With r²SCAN, we obtain for Hg2AgBSe4 [I-4, no. 82] (-1.6% (001) biaxial strain) a cell length a of 5.715 Å, a lattice parameter c of 11.70 Å, a mass per unit volume of 7.263 g cm⁻³, a ⟨dNN⟩ of 2.296 Å, a minimum first-shell distance around Hg of 2.675 Å and a longest Hg–neighbour distance in the first coordination sphere of 2.702 Å.

With r²SCAN, we obtain for Ru2FeNb9 [C2/m, no. 12] a compression modulus of 209 GPa.